First-principles data

Y6Pd2LiZn3 [I4mm] (on the lattice of Y6Pd2LiAg3) was studied in HSE, where its electronic DOS in a window of about ±0.4 eV centered on the Fermi energy equals 0.580 states/eV per atom. Within GGA-PBEsol, Au$_4$Ba$_2$CdMgZn$_2$ [No. 21] is found to have an electronic DOS in a window of about ±0.4 eV centered on the Fermi energy of 0.453 states/eV per atom, a Hill shear modulus of 17.24 GPa, an E$_{Hill}$ of 47.30 GPa, a max. Γ phonon freq. (computed cell) of 245.5 cm⁻¹, a BaMgAu$_2$Zn–BaCdAu$_2$Zn mixing energy (I$\bar{4}$m2 endmembers as reference) of -2.135 meV atom⁻¹ and a Voigt-Reuss-Hill Poisson ratio ν$_{VRH}$ of 0.372. AlB$_8$Cd$_2$Ta [No. 191] (on the lattice of Mg2TaAlB8) was studied in r²SCAN+SOC, where its electronic DOS in a window of about ±0.4 eV centered on the Fermi energy equals 0.151 states/eV per atom. GaIn$_5$Rh$_4$Ru$_2$ [No. 107] (+1% uniaxial strain along [110]) was studied in HSE, where its electronic DOS in a window of about ±0.4 eV centered on the Fermi energy equals 0.224 states/eV per atom, its energy relative to the unstrained structure equals 0.852 meV atom⁻¹ and its uniaxial stress (tension positive) equals 1.771 GPa. AgBSe$_2$ [No. 12] was studied in r²SCAN, where its electronic DOS in a window of about ±0.4 eV centered on the Fermi energy equals 0.290 states/eV per atom and its max. Γ phonon freq. (computed cell) equals 992.8 cm⁻¹. Within HSEsol, V2ReCuAs2 [Imma] is found to have an electronic DOS in a window of about ±0.4 eV centered on the Fermi energy of 0.344 states/eV per atom. Within GGA-PBEsol, FeS$_6$Sc$_5$ [No. 162] (remark: not the ground state) is found to have an electronic DOS in a window of about ±0.4 eV centered on the Fermi energy of 0.565 states/eV per atom, a spin polarization P close to the Fermi level of -27.21 %, a Hill shear modulus of 59.62 GPa, an E$_{Hill}$ of 150.4 GPa, a C$_{11}$ of 154.8 GPa and a C$_{12}$ of 55.92 GPa. Te$_8$Ti$_3$Zr [No. 166] (-0.5% uniaxial strain along [1-100]) was studied in OFR2 (remark: doubtful), where its electronic DOS in a window of about ±0.4 eV centered on the Fermi energy equals 0.424 states/eV per atom. Within LDA (VWN), Ag$_2$Au [No. 12] is found to have an electronic DOS in a window of about ±0.4 eV centered on the Fermi energy of 0.256 states/eV per atom. In experiments on AlFe3 (DO3, Fm-3m), the ordered moment is 2.18 μB (for Fe, 300 K, Fe_II site, spin moment, corrected to perfect atomic order). Within DFT-LDA, L12 AlFe$_3$ is found to have an electronic DOS in a window of about ±0.4 eV centered on the Fermi energy of 0.897 states/eV per atom, a spin polarization P close to the Fermi level of -25.69 % and a largest local spin magnetic moment μ$_{spin}$ of 2.223 Bohr magnetons. AlPdTe$_4$ [No. 2] was studied in HSE (remark: doubtful: this method may have relaxed the cell to another structure than the given one), where its electronic DOS in a window of about ±0.4 eV centered on the Fermi energy equals 0.337 states/eV per atom. Within DFT-LDA, AsBiSb$_2$Sn$_2$Zn$_2$ [No. 5] is found to have an electronic DOS in a window of about ±0.4 eV centered on the Fermi energy of 0.077 states/eV per atom, a max. Γ phonon freq. (computed cell) of 241.5 cm⁻¹ and a Zn$_2$Sn$_2$AsSb$_3$–Zn$_2$Sn$_2$AsBi$_3$ mixing energy (C2 endmembers as reference) of -2.038 meV atom⁻¹. Within r²SCAN, W3HfSe4Te4 [Pmm2] is found to have an electronic DOS in a window of about ±0.4 eV centered on the Fermi energy of 0.305 states/eV per atom. B$_4$NbV [No. 47] (1 + 1 superlattice) was studied in r²SCAN, where its electronic DOS in a window of about ±0.4 eV centered on the Fermi energy equals 0.393 states/eV per atom, its ħω_p (directional average) equals 6.410 eV and its ρ$_{0λ}$ averaged over transport directions equals 7.333 10⁻¹⁶ Ω m². Within r²SCAN+D3(BJ), Cu$_4$MgP$_2$ [No. 136] is found to have an electronic DOS in a window of about ±0.4 eV centered on the Fermi energy of 0.144 states/eV per atom. Ir8CoRu [P4/m] was studied in vdW-DF-cx, where its electronic DOS in a window of about ±0.4 eV centered on the Fermi energy equals 1.054 states/eV per atom.